DFT results

Task: estimate the PET-OMat-S (machine-learned potential) result for orthorhombic Sn₄AuPdMg₂Ba₄ (space group Imm2) (remark: without LO-TO splitting).
Answer: top optical phonon 258 cm⁻¹

Task: estimate the HSE06 hybrid DFT result for tetragonal RuBaAs (space group P4/nmm).
Answer: volume 28.9 Å³ per atom

Q: What does HSE12+SOC give for orthorhombic GaZn₂AuSr (space group Imm2)?
A: The computed band gap is 0.00 eV.

Task: estimate the r2SCAN-L result for Pd2B (space group Pnnm) (-2.4% biaxial strain in the (100) plane).
Answer: density of states within about 0.2 eV of the Fermi level 0.277 states/eV per atom, energy relative to the unstrained cell 7.515 meV/atom and mean in-plane stress, positive in tension -3.808 GPa

Task: estimate the r2SCAN meta-GGA result for BaMg2AgZn (space group I4mm).
Answer: energy of formation -0.18 eV per atom

Q: What does HSE06 hybrid DFT give for tetragonal Mg₂Na₂SbAs (space group P4/nmm) (SL with (m, n) = (2, 2))?
A: The computed band gap is 1.49 eV.

Task: estimate the r2SCAN meta-GGA result for Na2AgBr3 (space group I4/mmm).
Answer: highest zone-centre vibration of the computed cell 165.3 cm⁻¹

Q: What does HSE06 hybrid DFT give for Ba3Al3Ge2SbO14 (space group P321)?
A: The computed band gap is 5.48 eV.

In experiments on HfO2 (orthorhombic ferroelectric, Pca21), the static permittivity is 30 (approximate value, polycrystalline film).
Q: What does r2SCAN meta-GGA give for ferroelectric orthorhombic hafnium dioxide (+2.4% shear, axes [100] and [010])?
A: The static permittivity is 21.8.

Task: estimate the Stillinger-Weber (force field) result for hexagonal Zn₃S₂Te (space group P6₃mc).
Answer: volume 22.9 Å³ per atom

As measured, unstrained MgSiO3 (enstatite, Pbca) has a band gap of 8.8 eV (300 K, normal-incidence specular reflectance).
Q: What does DD-r2SCANH give for orthorhombic magnesium metasilicate (MgSiO₃) (space group Ibam) (+3.38% shear, axes [001] and [010])?
A: The computed smallest direct gap is 9.176 eV.

Task: estimate the OFR2 result for Mg4Pt3AuAlGa (space group P1).
Answer: volume 17.4 Å³ per atom